First-principles data

Q: What does r2SCAN give for Pb4ZnSeTe4 [Cm]?
A: The min. optical phonon freq. at Γ (imag. as negative) is 25.21 cm⁻¹.

Task: estimate the SevenNet-l3i5 (machine-learned potential) result for Ga3BN2P2 [No. 156].
Answer: min. optical phonon freq. at Γ (imag. as negative) 46.16 cm⁻¹

Task: estimate the optPBE-vdW result for Ti2WAl [No. 123].
Answer: min. optical phonon freq. at Γ (imag. as negative) 179.2 cm⁻¹

Task: estimate the SevenNet-l3i5 (machine-learned potential) result for Ru3IrGa4 [No. 166].
Answer: min. optical phonon freq. at Γ (imag. as negative) 81.59 cm⁻¹

Task: estimate the SevenNet-0 (machine-learned potential) result for CoPtRu2Al4 [P4mm].
Answer: min. optical phonon freq. at Γ (imag. as negative) 59.33 cm⁻¹

Task: estimate the SevenNet-0 (machine-learned potential) result for Ta4Ni [No. 87] (remark: doubtful: it relaxed to a cell whose proportions differ from the given one's by over 8%).
Answer: min. optical phonon freq. at Γ (imag. as negative) 65.19 cm⁻¹

Task: estimate the PBEsol result for C4H7I2NS2 [No. 9].
Answer: min. optical phonon freq. at Γ (imag. as negative) 20.42 cm⁻¹, orientationally averaged electronic relative permittivity ε_r,∞ 3.874 and long-wavelength index of refraction (isotropic average) 1.968

Task: estimate the MACE-MPA-0 (machine-learned potential) result for Ni2Co3Cu3Al2 [Pm].
Answer: min. optical phonon freq. at Γ (imag. as negative) 79.34 cm⁻¹

Task: estimate the PET-OMat-S (machine-learned potential) result for W2Ru5Ni [No. 38].
Answer: min. optical phonon freq. at Γ (imag. as negative) 91.36 cm⁻¹

Task: estimate the PET-MAD-S 1.6+D3(BJ) (machine-learned potential) result for ordered In0.625Ga0.375Se0.875S0.125 [No. 156].
Answer: min. optical phonon freq. at Γ (imag. as negative) 12.19 cm⁻¹

Q: What does rVV10 give for C18Br6 [No. 43] (under 1.5 GPa)?
A: The min. optical phonon freq. at Γ (imag. as negative) is 18.71 cm⁻¹.

Q: What does PBEsol give for HfFePtSi2 [No. 119]?
A: The min. optical phonon freq. at Γ (imag. as negative) is 95.94 cm⁻¹.

Q: What does PET-MAD-S 1.6 (machine-learned potential) give for In2Al5P4As3 [No. 160]?
A: The min. optical phonon freq. at Γ (imag. as negative) is 32.12 cm⁻¹.

Q: What does PET-MAD-S 1.6 (machine-learned potential) give for MgPd5Ag2 [No. 139]?
A: The min. optical phonon freq. at Γ (imag. as negative) is 91.87 cm⁻¹.

Task: estimate the PBEsol result for antiperovskite Ba3SnO [Pm-3m] (-1.5% uniaxial strain along [001]).
Answer: min. optical phonon freq. at Γ (imag. as negative) 37.11 cm⁻¹

Q: What does rVV10 give for C4H6N2Te2Ge [No. 59] (under 3 GPa)?
A: The min. optical phonon freq. at Γ (imag. as negative) is 30.62 cm⁻¹.

Q: What does PET-OMat-S (machine-learned potential) give for V6MoFe [No. 123]?
A: The min. optical phonon freq. at Γ (imag. as negative) is 151.6 cm⁻¹.

Q: What does rVV10 give for C12H20CoN2O12 [No. 12] (under 2 GPa)?
A: The min. optical phonon freq. at Γ (imag. as negative) is -205.6 cm⁻¹.

Q: What does EAM (force field) give for Ti2Al7 [No. 69]?
A: The min. optical phonon freq. at Γ (imag. as negative) is 97.41 cm⁻¹.

Task: estimate the EAM (force field) result for L12-ordered Cu3Ag.
Answer: min. optical phonon freq. at Γ (imag. as negative) 118.2 cm⁻¹

Task: estimate the r2SCAN result for Ag4SnSb [No. 99].
Answer: min. optical phonon freq. at Γ (imag. as negative) 45.49 cm⁻¹

Q: What does SevenNet-l3i5 (machine-learned potential) give for Fe5PdNi6 [No. 71]?
A: The min. optical phonon freq. at Γ (imag. as negative) is 86.95 cm⁻¹.

Q: What does PBEsol give for YGeTaO6 [P42nm]?
A: The min. optical phonon freq. at Γ (imag. as negative) is 49.41 cm⁻¹, the orientationally averaged electronic relative permittivity ε_r,∞ is 4.797, the long-wavelength index of refraction (isotropic average) is 2.190 and the Δn (n_e − n_o) is 0.080.

Q: What does PET-MAD-S 1.6+D3(BJ) (machine-learned potential) give for C4H12P10S8 [P-1] (at 2 GPa) (remark: doubtful: it relaxed to a cell whose proportions differ from the given one's by over 8%)?
A: The min. optical phonon freq. at Γ (imag. as negative) is 70.02 cm⁻¹.